First-principles data

Li2MgAl20 (I4mm, no. 107) by DFT-r2SCAN => formation energy from the elements -0.02 eV atom⁻¹
CsMn2NbWSi8O24 (P2, no. 3) by DFT-r2SCAN => formation energy from the elements -2.77 eV atom⁻¹